Mg1 O8 Ti4 in I-4m2 was studied in DFT (r2SCAN) (remark: doubtful: the average over energy may be far from the value at the Fermi level itself, and can even change the other way), where its average DOS within approximately ±0.4 eV of the Fermi level equals 0.357 states/eV per atom.
Within HSE12s, As1 In8 P7 in Pmmm is found to have an average DOS within approximately ±0.4 eV of the Fermi level of 0.371 states/eV per atom.
Within DFT (r2SCAN), a Mg dopant on an In site in Al1 In1 Zn1 Zr1 in Pmmm (1/8 substitution) is found to have an average DOS within approximately ±0.4 eV of the Fermi level of 0.261 states/eV per atom.
Sn3Ge3Si2 in R3m was studied in hybrid DFT (HSE06), where its average DOS within approximately ±0.4 eV of the Fermi level equals 0.094 states/eV per atom.